SevenNet-l3i5+D3(BJ) (machine-learned potential) predicts that In4GeO8 [C2/m] has a compression modulus of 70 GPa. DFT-r2SCAN gives K2AgF4 [I4/mmm] (+1.5% biaxial strain in (110), no Poisson relaxation) a calculated VBM–CBM gap of 0.0 eV. PW91 predicts that Nb2TiRe [P2/m] ((001) plane strained biaxially by +2.4%) has an atomic volume of 17 Å^3/atom. PET-OMat-S (machine-learned potential) gives β′-TaRu an elastic stiffness constant C44 of 58.16 GPa, a VRH Poisson's ratio of 0.377, a longitudinal wave speed cL in a polycrystal of 4.776 km/s, a speed of sound (shear waves, polycrystal) of 2.121 km/s and a Debye temperature ΘD from the average sound velocity of 282.9 K.